Simulation summary

gaseous BH(NEt2), name: (diethylamido)hydridoboron / binary-encounter-Bethe (BEB) theory on Hartree-Fock orbitals with an ωB97M-V threshold (remark: not checked against measurements) / peak electron-impact total ionization cross section (TICS): 14.9 Å² / incident electron energy at maximum ionization cross section: 74 eV
gaseous TaF5(AsH3), name: (arsine)pentafluorotantalum / binary-encounter-Bethe (BEB) theory on Hartree-Fock orbitals with an ωB97M-V threshold (remark: not checked against measurements; Hartree-Fock's electronic state may differ from DFT's) / peak electron-impact total ionization cross section (TICS): 11.7 Å² / incident electron energy at maximum ionization cross section: 104 eV
gaseous Mo(NtBu)H2, name: (tert-butylimido)dihydridomolybdenum / binary-encounter-Bethe (BEB) theory on Hartree-Fock orbitals with an ωB97M-V threshold (remark: not checked against measurements; Hartree-Fock's electronic state may differ from DFT's) / peak electron-impact total ionization cross section (TICS): 17.6 Å² / incident electron energy at maximum ionization cross section: 74 eV
gaseous Fe(C4H6), name: (butadiene)iron / binary-encounter-Bethe (BEB) theory on Hartree-Fock orbitals with an ωB97M-V threshold (remark: not checked against measurements; its ionization threshold is unsure; Hartree-Fock's electronic state may differ from DFT's) / peak electron-impact total ionization cross section (TICS): 13.0 Å² / incident electron energy at maximum ionization cross section: 72 eV
gaseous Ru(EtCp)(CO), name: carbonyl(ethylcyclopentadienyl)ruthenium / binary-encounter-Bethe (BEB) theory on Hartree-Fock orbitals with an ωB97M-V threshold (remark: not checked against measurements; Hartree-Fock's electronic state may differ from DFT's) / peak electron-impact total ionization cross section (TICS): 23.9 Å² / incident electron energy at maximum ionization cross section: 78 eV
gaseous InMe(OSiMe3), name: methyl(trimethylsiloxo)indium / binary-encounter-Bethe (BEB) theory on Hartree-Fock orbitals with an ωB97M-V threshold (remark: not checked against measurements) / peak electron-impact total ionization cross section (TICS): 20.2 Å² / incident electron energy at maximum ionization cross section: 75 eV
gaseous Ru(Me-amd)(CO)2, name: dicarbonyl(N,N'-dimethylacetamidinato)ruthenium / binary-encounter-Bethe (BEB) theory on Hartree-Fock orbitals with an ωB97M-V threshold (remark: not checked against measurements; Hartree-Fock's electronic state may differ from DFT's) / peak electron-impact total ionization cross section (TICS): 24.2 Å² / incident electron energy at maximum ionization cross section: 82 eV
gaseous InMe3(NMe3), name: trimethyl(trimethylamine)indium / binary-encounter-Bethe (BEB) theory on Hartree-Fock orbitals with an ωB97M-V threshold (remark: not checked against measurements) / peak electron-impact total ionization cross section (TICS): 23.9 Å² / incident electron energy at maximum ionization cross section: 75 eV
gaseous AlH2(nBu), name: butyldihydridoaluminium / binary-encounter-Bethe (BEB) theory on Hartree-Fock orbitals with an ωB97M-V threshold (remark: not checked against measurements) / peak electron-impact total ionization cross section (TICS): 14.5 Å² / incident electron energy at maximum ionization cross section: 69 eV
gaseous GeFCl, name: chlorofluorogermylene / binary-encounter-Bethe (BEB) theory on Hartree-Fock orbitals with an ωB97M-V threshold / peak electron-impact total ionization cross section (TICS): 6.96 Å²
gaseous Nb(NH2)4, name: tetraamidoniobium / binary-encounter-Bethe (BEB) theory on Hartree-Fock orbitals with an ωB97M-V threshold (remark: not checked against measurements; Hartree-Fock's electronic state may differ from DFT's) / peak electron-impact total ionization cross section (TICS): 15.5 Å² / incident electron energy at maximum ionization cross section: 76 eV
gaseous Si(CF3), name: (trifluoromethyl)silicon / binary-encounter-Bethe (BEB) theory on Hartree-Fock orbitals with an ωB97M-V threshold (remark: not checked against measurements) / peak electron-impact total ionization cross section (TICS): 7.38 Å² / incident electron energy at maximum ionization cross section: 92 eV
gaseous W(CO)2(NO), name: dicarbonyl(nitrosyl)tungsten / binary-encounter-Bethe (BEB) theory on Hartree-Fock orbitals with an ωB97M-V threshold (remark: not checked against measurements; Hartree-Fock's electronic state may differ from DFT's) / peak electron-impact total ionization cross section (TICS): 13.3 Å² / incident electron energy at maximum ionization cross section: 85 eV
gaseous SiMe, name: methylsilicon / binary-encounter-Bethe (BEB) theory on Hartree-Fock orbitals with an ωB97M-V threshold (remark: not checked against measurements) / peak electron-impact total ionization cross section (TICS): 7.42 Å² / incident electron energy at maximum ionization cross section: 56 eV
gaseous LuH3, name: lutetium trihydride / binary-encounter-Bethe (BEB) theory on Hartree-Fock orbitals with an ωB97M-V threshold (remark: not checked against measurements; Hartree-Fock's electronic state may differ from DFT's) / peak electron-impact total ionization cross section (TICS): 6.27 Å² / incident electron energy at maximum ionization cross section: 62 eV
gaseous ZrF2(OH)2, name: difluorodihydroxozirconium / binary-encounter-Bethe (BEB) theory on Hartree-Fock orbitals with an ωB97M-V threshold (remark: not checked against measurements; Hartree-Fock's electronic state may differ from DFT's) / peak electron-impact total ionization cross section (TICS): 8.72 Å² / incident electron energy at maximum ionization cross section: 108 eV
gaseous SiCl3(StBu), name: (tert-butanethiolato)trichlorosilane / binary-encounter-Bethe (BEB) theory on Hartree-Fock orbitals with an ωB97M-V threshold (remark: not checked against measurements) / peak electron-impact total ionization cross section (TICS): 24.8 Å² / incident electron energy at maximum ionization cross section: 72 eV
gaseous Si(SiH3)Cl2, name: dichloro(silyl)silicon / binary-encounter-Bethe (BEB) theory on Hartree-Fock orbitals with an ωB97M-V threshold (remark: not checked against measurements) / peak electron-impact total ionization cross section (TICS): 13.5 Å² / incident electron energy at maximum ionization cross section: 64 eV
gaseous tBuBr, name: tert-butyl bromide / binary-encounter-Bethe (BEB) theory on Hartree-Fock orbitals with an ωB97M-V threshold (remark: not checked against measurements) / peak electron-impact total ionization cross section (TICS): 14.7 Å² / incident electron energy at maximum ionization cross section: 70 eV
gaseous SiMe(vinyl), name: methyl(vinyl)silicon / binary-encounter-Bethe (BEB) theory on Hartree-Fock orbitals with an ωB97M-V threshold (remark: not checked against measurements) / peak electron-impact total ionization cross section (TICS): 11.7 Å² / incident electron energy at maximum ionization cross section: 64 eV
gaseous ZnMe(SiCl3), name: methyl(trichlorosilyl)zinc / binary-encounter-Bethe (BEB) theory on Hartree-Fock orbitals with an ωB97M-V threshold (remark: not checked against measurements) / peak electron-impact total ionization cross section (TICS): 17.4 Å² / incident electron energy at maximum ionization cross section: 72 eV
gaseous BH3(PMe3), name: trihydrido(trimethylphosphine)boron / binary-encounter-Bethe (BEB) theory on Hartree-Fock orbitals with an ωB97M-V threshold (remark: not checked against measurements) / peak electron-impact total ionization cross section (TICS): 15.0 Å² / incident electron energy at maximum ionization cross section: 70 eV
gaseous AsH2(SiH3), name: (silyl)arsine / binary-encounter-Bethe (BEB) theory on Hartree-Fock orbitals with an ωB97M-V threshold (remark: not checked against measurements) / peak electron-impact total ionization cross section (TICS): 9.27 Å² / incident electron energy at maximum ionization cross section: 58 eV
gaseous NbF2Cl2, name: dichlorodifluoroniobium / binary-encounter-Bethe (BEB) theory on Hartree-Fock orbitals with an ωB97M-V threshold (remark: not checked against measurements; Hartree-Fock's electronic state may differ from DFT's) / peak electron-impact total ionization cross section (TICS): 11.2 Å² / incident electron energy at maximum ionization cross section: 86 eV
gaseous Ge(vinyl)3, name: trivinylgermanium / binary-encounter-Bethe (BEB) theory on Hartree-Fock orbitals with an ωB97M-V threshold (remark: not checked against measurements) / peak electron-impact total ionization cross section (TICS): 18.0 Å² / incident electron energy at maximum ionization cross section: 68 eV
gaseous CuF(dmap), name: (1-dimethylamino-2-propoxo)fluorocopper / binary-encounter-Bethe (BEB) theory on Hartree-Fock orbitals with an ωB97M-V threshold (remark: not checked against measurements; Hartree-Fock's electronic state may differ from DFT's) / peak electron-impact total ionization cross section (TICS): 18.6 Å² / incident electron energy at maximum ionization cross section: 92 eV
gaseous SiH2(OSiMe3), name: dihydrido(trimethylsiloxo)silicon / binary-encounter-Bethe (BEB) theory on Hartree-Fock orbitals with an ωB97M-V threshold (remark: not checked against measurements) / peak electron-impact total ionization cross section (TICS): 16.6 Å² / incident electron energy at maximum ionization cross section: 72 eV
gaseous Si(OtBu)3, name: tris(tert-butoxo)silicon / binary-encounter-Bethe (BEB) theory on Hartree-Fock orbitals with an ωB97M-V threshold (remark: not checked against measurements) / peak electron-impact total ionization cross section (TICS): 37.7 Å² / incident electron energy at maximum ionization cross section: 80 eV
gaseous WF5(NEt2), name: (diethylamido)pentafluorotungsten / binary-encounter-Bethe (BEB) theory on Hartree-Fock orbitals with an ωB97M-V threshold (remark: not checked against measurements; Hartree-Fock's electronic state may differ from DFT's) / peak electron-impact total ionization cross section (TICS): 18.9 Å² / incident electron energy at maximum ionization cross section: 100 eV
gaseous SnH2(NH2), name: amidodihydridotin / binary-encounter-Bethe (BEB) theory on Hartree-Fock orbitals with an ωB97M-V threshold (remark: not checked against measurements) / peak electron-impact total ionization cross section (TICS): 7.61 Å² / incident electron energy at maximum ionization cross section: 62 eV
gaseous Ir(CO)(NO), name: carbonyl(nitrosyl)iridium / binary-encounter-Bethe (BEB) theory on Hartree-Fock orbitals with an ωB97M-V threshold (remark: not checked against measurements; its ionization threshold is unsure; Hartree-Fock's electronic state may differ from DFT's) / peak electron-impact total ionization cross section (TICS): 11.4 Å² / incident electron energy at maximum ionization cross section: 85 eV
gaseous SiF4(NH3), name: amminetetrafluorosilicon / binary-encounter-Bethe (BEB) theory on Hartree-Fock orbitals with an ωB97M-V threshold (remark: not checked against measurements; its ionization threshold is unsure) / peak electron-impact total ionization cross section (TICS): 8.43 Å² / incident electron energy at maximum ionization cross section: 114 eV